{"formula": "BaSr2O3", "sg": "P-3m1", "xc": "r2SCAN", "phonon thermal conductivity κph in the direction where it is highest, from the Boltzmann equation with r2SCAN at room temperature [W m-1 K-1]": 4.24}
{"formula": "Cd4Se3S", "sg": "Pmn21", "xc": "r²SCAN+rVV10", "phonon thermal conductivity κph in the direction where it is highest, from the Boltzmann equation with r2SCAN at room temperature [W m-1 K-1]": 4.96}
{"formula": "In6S7", "sg": "P21/m", "case": "temperature: 300", "xc": "r2SCAN", "phonon thermal conductivity κph in the direction where it is highest, from the Boltzmann equation with r2SCAN at room temperature [W m-1 K-1]": 1.02, "isotopically pure average lattice thermal conductivity at room temperature (r2SCAN, BTE) [W m-1 K-1]": 0.67, "four-phonon contribution to the total scattering rate of heat-carrying phonons at room temperature (BTE, r2SCAN) [%]": 17.9, "Λ at κ_cum/κL = 0.5 (r2SCAN phonon BTE, 300 K) [nm]": 2.8, "κL along a at room temperature (BTE, r2SCAN) [W m-1 K-1]": 0.56, "κL along b at room temperature (r2SCAN, phonon BTE) [W m-1 K-1]": 1.02}
{"formula": "InGaN2", "sg": "P3m1", "xc": "r2SCAN", "phonon thermal conductivity κph in the direction where it is highest, from the Boltzmann equation with r2SCAN at room temperature [W m-1 K-1]": 82.96}
{"formula": "ZrSnO4", "sg": "P2/c", "case": "temperature: 300", "xc": "r2SCAN", "phonon thermal conductivity κph in the direction where it is highest, from the Boltzmann equation with r2SCAN at room temperature [W m-1 K-1]": 14.10, "isotopically pure average lattice thermal conductivity at room temperature (r2SCAN, BTE) [W m-1 K-1]": 12.58, "four-phonon contribution to the total scattering rate of heat-carrying phonons at room temperature (BTE, r2SCAN) [%]": 2.7, "Λ at κ_cum/κL = 0.5 (r2SCAN phonon BTE, 300 K) [nm]": 46.8, "κL along a at room temperature (BTE, r2SCAN) [W m-1 K-1]": 13.82, "κL along b at room temperature (r2SCAN, phonon BTE) [W m-1 K-1]": 10.00}
{"formula": "MgZn4Se5", "sg": "P3m1", "xc": "r²SCAN+rVV10", "phonon thermal conductivity κph in the direction where it is highest, from the Boltzmann equation with r2SCAN at room temperature [W m-1 K-1]": 13.95}
{"formula": "BaCdPF", "sg": "P4/nmm", "xc": "r2SCAN", "phonon thermal conductivity κph in the direction where it is highest, from the Boltzmann equation with r2SCAN at room temperature [W m-1 K-1]": 5.07, "relative increase in r²SCAN κ_lat at room temperature on removing phonon-isotope scattering [%]": 1.12}
{"formula": "Zn2GaO2N", "sg": "Cmc21", "xc": "r2SCAN", "phonon thermal conductivity κph in the direction where it is highest, from the Boltzmann equation with r2SCAN at room temperature [W m-1 K-1]": 40.19}
{"formula": "SiTeS", "sg": "Pbcm", "case": "temperature: 300", "xc": "r²SCAN+rVV10", "phonon thermal conductivity κph in the direction where it is highest, from the Boltzmann equation with r2SCAN at room temperature [W m-1 K-1]": 7.72, "isotopically pure average lattice thermal conductivity at room temperature (r2SCAN, BTE) [W m-1 K-1]": 3.07, "four-phonon contribution to the total scattering rate of heat-carrying phonons at room temperature (BTE, r2SCAN) [%]": 23.0, "Λ at κ_cum/κL = 0.5 (r2SCAN phonon BTE, 300 K) [nm]": 16.3, "κL along a at room temperature (BTE, r2SCAN) [W m-1 K-1]": 0.61, "κL along b at room temperature (r2SCAN, phonon BTE) [W m-1 K-1]": 0.65}
{"formula": "Cu2BeGeTe4", "sg": "I-4", "xc": "r2SCAN", "phonon thermal conductivity κph in the direction where it is highest, from the Boltzmann equation with r2SCAN at room temperature [W m-1 K-1]": 12.02}
{"formula": "MgBeSn2P4", "sg": "I-4", "xc": "r2SCAN", "phonon thermal conductivity κph in the direction where it is highest, from the Boltzmann equation with r2SCAN at room temperature [W m-1 K-1]": 20.93, "relative increase in r²SCAN κ_lat at room temperature on removing phonon-isotope scattering [%]": 9.1}
{"formula": "Na3InO3", "sg": "P21/c", "case": "temperature: 300", "xc": "r2SCAN", "phonon thermal conductivity κph in the direction where it is highest, from the Boltzmann equation with r2SCAN at room temperature [W m-1 K-1]": 1.94, "isotopically pure average lattice thermal conductivity at room temperature (r2SCAN, BTE) [W m-1 K-1]": 1.61, "four-phonon contribution to the total scattering rate of heat-carrying phonons at room temperature (BTE, r2SCAN) [%]": 21.0, "Λ at κ_cum/κL = 0.5 (r2SCAN phonon BTE, 300 K) [nm]": 6.4, "κL along a at room temperature (BTE, r2SCAN) [W m-1 K-1]": 1.64, "κL along b at room temperature (r2SCAN, phonon BTE) [W m-1 K-1]": 1.26}
{"formula": "GaAlN2", "sg": "P3m1", "xc": "r2SCAN", "phonon thermal conductivity κph in the direction where it is highest, from the Boltzmann equation with r2SCAN at room temperature [W m-1 K-1]": 213.26}
{"formula": "Hg2Cd2ZnTe5", "sg": "I-4m2", "xc": "r²SCAN+rVV10", "phonon thermal conductivity κph in the direction where it is highest, from the Boltzmann equation with r2SCAN at room temperature [W m-1 K-1]": 0.86}
{"formula": "Ga4SbP3", "sg": "Amm2", "xc": "r²SCAN+rVV10", "phonon thermal conductivity κph in the direction where it is highest, from the Boltzmann equation with r2SCAN at room temperature [W m-1 K-1]": 33.24}
{"formula": "Sr2GaTaO6", "sg": "I4/m", "xc": "r2SCAN", "phonon thermal conductivity κph in the direction where it is highest, from the Boltzmann equation with r2SCAN at room temperature [W m-1 K-1]": 5.02, "relative increase in r²SCAN κ_lat at room temperature on removing phonon-isotope scattering [%]": 0.2}
{"formula": "AlSiCN", "sg": "P3m1", "xc": "r2SCAN", "phonon thermal conductivity κph in the direction where it is highest, from the Boltzmann equation with r2SCAN at room temperature [W m-1 K-1]": 334.33}
{"formula": "wurtzite-stannite Cu2ZnSiSe4", "xc": "r2SCAN", "phonon thermal conductivity κph in the direction where it is highest, from the Boltzmann equation with r2SCAN at room temperature [W m-1 K-1]": 5.44}
{"formula": "BaHfN2", "sg": "P4/nmm", "xc": "r2SCAN", "phonon thermal conductivity κph in the direction where it is highest, from the Boltzmann equation with r2SCAN at room temperature [W m-1 K-1]": 7.56}
{"formula": "MgCdSi2P4", "sg": "I-4", "xc": "r2SCAN", "phonon thermal conductivity κph in the direction where it is highest, from the Boltzmann equation with r2SCAN at room temperature [W m-1 K-1]": 13.95}
{"formula": "La2O(CN2)2", "sg": "C2/c", "xc": "r2SCAN", "phonon thermal conductivity κph in the direction where it is highest, from the Boltzmann equation with r2SCAN at room temperature [W m-1 K-1]": 3.75}
{"formula": "zircon-type PrVO4", "xc": "r2SCAN", "phonon thermal conductivity κph in the direction where it is highest, from the Boltzmann equation with r2SCAN at room temperature [W m-1 K-1]": 11.17}
{"formula": "Zn3BeSe4", "sg": "P-43m", "case": "temperature: 300, grain: 1", "xc": "r2SCAN", "phonon thermal conductivity κph in the direction where it is highest, from the Boltzmann equation with r2SCAN at room temperature [W m-1 K-1]": 15.97, "isotopically pure average lattice thermal conductivity at room temperature (r2SCAN, BTE) [W m-1 K-1]": 17.24, "four-phonon contribution to the total scattering rate of heat-carrying phonons at room temperature (BTE, r2SCAN) [%]": 13.2, "Λ at κ_cum/κL = 0.5 (r2SCAN phonon BTE, 300 K) [nm]": 125.2, "κL along a at room temperature (BTE, r2SCAN) [W m-1 K-1]": 15.97, "κL along b at room temperature (r2SCAN, phonon BTE) [W m-1 K-1]": 15.97}
{"formula": "ZnAlON", "sg": "Pmc21", "xc": "r2SCAN", "phonon thermal conductivity κph in the direction where it is highest, from the Boltzmann equation with r2SCAN at room temperature [W m-1 K-1]": 40.43}